First-principles data

| Compound | Space group | Functional | max. long-lived d moment (PM state) [μ_B] | Largest instantaneous d-shell magnetic moment [μ_B] | Quasiparticle mass enhancement factor m*/m_b |
|---|---|---|---|---|---|
| tetragonal Ru₂CaGeAs | I4mm, #107 | PBEsol+DMFT | 0.062 | 1.431 | 1.123 |